Crystal; Symmetry; System; Theory; Remark; Result; expt.
HfTaSi2; P4/mmm; on the lattice of HfTaAl2; HSE12; -; calculated band gap 0.0 eV; -
HfS2; C2/m, No. 12; -; r2SCAN+D3(BJ)-ATM; -; "mean electronic relative permittivity 8.413; long-wavelength refractive index (mean over directions) 2.901"; "HfS2 (CdI2 type, P-3m1): electronic permittivity = 5.3 (in the basal plane, 298 K, infrared reflectance); HfS2 (P-3m1): refractive index = 2.49"
ScAsO4; P2/c, No. 13; -; SevenNet-l3i5+D3(BJ) (machine-learned potential); -; volume 10 Å³ per atom; -
In5NP2As2; R3m, No. 160; under 4 GPa; DFT-HSE06; -; calculated band gap 0.0 eV; -
Cs4BeSb2; R-3m, No. 166; -; MACE-MPA-0 (machine-learned potential); -; "shear modulus (Hill average) 3.73 GPa; Young's modulus (Hill average) 10.17 GPa; elastic constant C11 16.57 GPa; elastic constant C12 10.13 GPa; elastic constant C13 7.48 GPa; elastic constant C33 29.68 GPa"; -
Be2Si; Fm-3m, No. 225; -; DFT (LDA); -; density of states within about 0.2 eV of the Fermi level 0.145 states/eV per atom; -
MgAu2SiSSe3; Cm, No. 8; -; DFT (LDA); doubtful: the gap is so narrow that the bands may be inverted; hole mass (harmonic mean over directions) 0.373 m_e; -
CaRuO4; I41/a, No. 88; biaxially strained by +0.5% in the (001) plane; MACE-MPA-0 (machine-learned potential); without LO-TO splitting; highest zone-center phonon 761 cm⁻¹; -
BaCaAu2Sb2; P-3m1, No. 164; -; DFT-r2SCAN; -; volume 28 Å³ per atom; -
MgZnO2; P4/mmm, No. 123; 1:1 superlattice; PET-OMat-S (machine-learned potential); -; volume 10 Å³ per atom; -
MgYIn2O; P4/mmm, No. 123; -; BEEF-vdW; doubtful: the cell and its end members may not have kept one structure; energy of mixing from MgY3O and MgIn3O in the Pm-3m structure -243.0 meV/atom; -
Ti2Li; I4/mmm, No. 139; -; HISS; -; lowest optical phonon at the zone centre (negative if imaginary) 125.5 cm⁻¹; -